{"compound": "4H-SiC", "space_group": "P6_3mc, #186", "system": "(Cl_{C}–B_{C}) defect complex, 4H polytype, charge -1, spin 1/2, on the hexagonal site of C and the quasi-cubic site of C, about C1 symmetry, nucleus: Cl with 3 Si at 2.20 to 2.45 Å, part of the defect, 2.45 Å from the atom with the most spin", "method": "r2SCAN on HSE06 geometries", "remark": "the isotropic part lacks core polarization; in a test radical the isotropic part was over 25% off the all-electron value", "isotropic ³⁵Cl hyperfine coupling a [MHz]": 39.8, "axial ³⁵Cl hyperfine coupling b (A∥ = a + 2b) [MHz]": 2.36}